First-principles data

Task: estimate the r2SCAN+rVV10 with HSE06 band edges result for a Sc3InN(100) contact on GeAsSe(001) (remark: this method failed a lab check: a barrier's change between two metals on one substrate).
Answer: electron barrier 1.40 eV and hole barrier 0.876 eV

Task: estimate the r2SCAN+rVV10 with HSE06 band edges result for CoF2(100) covered by LaOF(100).
Answer: valence offset (film less substrate) 0.287 eV and conduction offset (film less substrate) 1.71 eV

Task: estimate the DFT-r2SCAN result for NiY4Ge8 [Pmm2, No. 25].
Answer: energy of formation -0.69 eV per atom

Task: estimate the r2SCAN+rVV10 result for Cr2AlC(10-10) on top of CdZnTe2(100) [zincblende (110)] (remark: this method failed a lab check: work of separation).
Answer: work of separation 0.850 J/m²

Task: estimate the r2SCAN+rVV10 result for Ir2P(110) on top of Pt3Ge(112).
Answer: work of separation 3.49 J/m², shortest distance across 2.39 Å and contact potential 0.0410 eV

Task: estimate the r2SCAN+rVV10 result for Ca3SnO(100) on top of t-HfO2(001).
Answer: work of separation 1.37 J/m², shortest distance across 2.01 Å and interface dipole -1.25 eV

Q: What does r2SCAN+rVV10 give for GaP(110) on top of SiC2N4(110)?
A: The work of separation is 0.248 J/m², the shortest distance across is 1.81 Å and the interface dipole is 0.347 eV.

Task: estimate the r2SCAN+rVV10 result for Si(100) on top of NaN3(01-12).
Answer: work of separation 0.540 J/m², shortest distance across 1.93 Å and interface dipole 2.37 eV

Task: estimate the r2SCAN+rVV10 result for a W(110)/Mo2C(111) (ζ-Fe2N structure) stack.
Answer: work of separation 4.54 J/m², work of adhesion (at most twice the metal's surface energy) 4.54 J/m², contact angle 80.8 degrees and spacing 1.76 Å

Q: What does r2SCAN+rVV10 give for HgF2(111) on top of CaO(100)?
A: The work of separation is 1.17 J/m², the shortest distance across is 2.26 Å and the interface dipole is 1.77 eV.

Task: estimate the a dielectric-dependent hybrid with spin–orbit coupling result for AgTa0.25Nb0.75O3/PbHfO3 on a (001) NdScO3 substrate.
Answer: hole barrier from the first layer into the second -0.0309 eV, theoretical first layer's gap 2.35 eV and theoretical second layer's gap 3.10 eV

Q: What does r2SCAN with HSE06 band edges give for a Lu3Si5/SiGe(110) Schottky contact?
A: The electron barrier is 0.803 eV and the hole barrier is 0.231 eV.